| Compound | Symmetry | Case | Method | Result |
|---|---|---|---|---|
| orthorhombic Al2ZrO5 | Cmcm, No. 63 | (001) in-plane biaxial strain of -1% | PBEsol | energy relative to the unstrained cell 2.149 meV/atom; mean in-plane stress, positive in tension -3.106 GPa |
| half-Heusler TaPtGa | - | -1% strain applied along the [110] axis | r2SCAN | energy relative to the unstrained cell 1.249 meV/atom; uniaxial stress, positive in tension -2.141 GPa |
| tetragonal BeZn3Te4 | P-4m2, No. 115 | (100) in-plane biaxial strain of +2.4% | SevenNet-l3i5 (machine-learned potential) | energy relative to the unstrained cell 8.777 meV/atom; mean in-plane stress, positive in tension 2.054 GPa |
| In2AlN3 | I-4m2 | -0.75% biaxial strain in the (001) plane | PBEsol | energy relative to the unstrained cell 0.913 meV/atom; mean in-plane stress, positive in tension -1.312 GPa |
| trigonal MgCd2S2Te | P3m1, No. 156 | +4.5% (0001) biaxial strain, out-of-plane dimension fixed | PBEsol | energy relative to the unstrained cell 34.60 meV/atom; mean in-plane stress, positive in tension 4.308 GPa |
| cubic KTaO3 | Pm-3m, No. 221 | shear strain of +1.2% between the [110] and [001] directions | AM05 | energy relative to the unstrained cell 0.563 meV/atom; shear stress 1.209 GPa |
| monoclinic ordered MgSe0.75Te0.25 | Cm, No. 8 | -1% strain applied along the [010] axis | LDA | energy relative to the unstrained cell 0.348 meV/atom; uniaxial stress, positive in tension -0.404 GPa |
| trigonal HfZr2SiC4 | P3m1, No. 156 | (11-20) in-plane biaxial strain of -1.5% | r2SCAN | energy relative to the unstrained cell 5.325 meV/atom; mean in-plane stress, positive in tension -3.722 GPa |
| tetragonal ordered MgS0.2Se0.8 | I4/mmm, No. 139 | (001) in-plane biaxial strain of +1.5% | PBEsol | energy relative to the unstrained cell 3.754 meV/atom; mean in-plane stress, positive in tension 2.009 GPa |
| orthorhombic InAl2P3 | Imm2, No. 44 | (001) in-plane biaxial strain of +1.2% | PBEsol | energy relative to the unstrained cell 2.125 meV/atom; mean in-plane stress, positive in tension 1.312 GPa |
| monoclinic YHOSe | P21/m, No. 11 | -4.5% (001) biaxial strain, out-of-plane dimension fixed | MACE-MPA-0+D3(BJ) (machine-learned potential) | energy relative to the unstrained cell 38.52 meV/atom; mean in-plane stress, positive in tension -9.253 GPa |
| orthorhombic ordered Sc0.5In0.25Al0.25N | Cmmm, No. 65 | (100) in-plane biaxial strain of -1% | PBEsol | energy relative to the unstrained cell 3.378 meV/atom; mean in-plane stress, positive in tension -4.816 GPa |
| monoclinic Ag2HgGeS3Te | Cm, No. 8 | (001) in-plane biaxial strain of +3% | optPBE-vdW | energy relative to the unstrained cell 4.746 meV/atom; mean in-plane stress, positive in tension 0.965 GPa |
| orthorhombic TiO2 | Pna21, No. 33 | +2% strain applied along the [010] axis | Buckingham (force field) | energy relative to the unstrained cell 0.492 meV/atom; uniaxial stress, positive in tension 0.316 GPa |
| NaCdPO4 | I-4 | -1.5% biaxial strain in the (100) plane | PBEsol | energy relative to the unstrained cell 1.533 meV/atom; mean in-plane stress, positive in tension -1.069 GPa |
| 2H-MoTe2 | - | -1.5% strain applied along the [0001] axis | r2SCAN+rVV10 | energy relative to the unstrained cell 0.938 meV/atom; uniaxial stress, positive in tension -0.700 GPa |
| monoclinic KRbIn2As2O | Cm, No. 8 | shear strain of +0.75% between the [010] and [100] directions | PBEsol | energy relative to the unstrained cell 0.086 meV/atom; shear stress 0.140 GPa |
| PbTe | P63/mmc | +1.6% uniaxial strain along [11-20], other dimensions held | r2SCAN | energy relative to the unstrained cell 1.566 meV/atom; uniaxial stress, positive in tension 0.878 GPa |
| orthorhombic Al2NP | Pmn21, No. 31 | +3% (001) biaxial strain, out-of-plane dimension fixed | TPSS | energy relative to the unstrained cell 24.95 meV/atom; mean in-plane stress, positive in tension 8.510 GPa |
| GaAl2PAs2 | P3m1 | +2.4% biaxial strain in the (0001) plane | PBEsol+D3 | energy relative to the unstrained cell 12.93 meV/atom; mean in-plane stress, positive in tension 3.847 GPa |
| tetragonal B2PAs | P-4m2, No. 115 | (100) in-plane biaxial strain of -1.5% | optB86b-vdW | energy relative to the unstrained cell 7.166 meV/atom; mean in-plane stress, positive in tension -6.078 GPa |
| rhombohedral ordered In0.5Al0.5Sb | R3m, No. 160 | (0001) in-plane biaxial strain of +0.75% | PBEsol | energy relative to the unstrained cell 0.919 meV/atom; mean in-plane stress, positive in tension 0.739 GPa |
| cubic Fr2AgGaF6 | Fm-3m, No. 225 | +1.5% (111) biaxial strain, out-of-plane dimension fixed | r2SCAN | energy relative to the unstrained cell 2.596 meV/atom; mean in-plane stress, positive in tension 1.529 GPa |
| orthorhombic ordered Ga0.75Al0.25P0.25As0.75 | Pmm2, No. 25 | (001) in-plane biaxial strain of +0.5% | SevenNet-0 (machine-learned potential) | energy relative to the unstrained cell 0.338 meV/atom; mean in-plane stress, positive in tension 0.470 GPa |